Calculated properties

compound; method; remark; energy of the substitutional Ta above the most stable state of Ta there [eV]; energy of the pair of substitutional Ta and a vacancy on Mo sites above the most stable state of Ta there [eV]
Ta diffusion in bulk Mo; RPBE; the same calculation in r2SCAN missed its lab check; 0.00; 2.76